Simulation summary

transition-state theory on r2SCAN-D4//PBE0-D3(BJ) gives the gas-phase reaction MoO(NMe2)4 → Mo(O)H(NMe2)3 + MeN=CH2 (remark: not checked against measurements) a log10 k_uni (s⁻¹) in the high-pressure limit at 200 °C of -6.8, a log10 k_uni (s⁻¹) in the high-pressure limit at 300 °C of -3.4 and a log10 k_uni (s⁻¹) in the high-pressure limit at 400 °C of -1.0.

r2SCAN+rVV10 predicts that the reaction HfCp(NMe2)3 → C11H22HfN3* + H* (by C-H scission; HfCp(NMe2)3 = (cyclopentadienyl)tris(dimethylamido)hafnium) on bare Mo(110) (1.12 nm² cell) (remark: this method missed its lab check on barriers; crowded by its periodic images) has an energy barrier with respect to the adsorbed state of 0.43 eV and a transition-state energy relative to the separated reactants of -2.88 eV.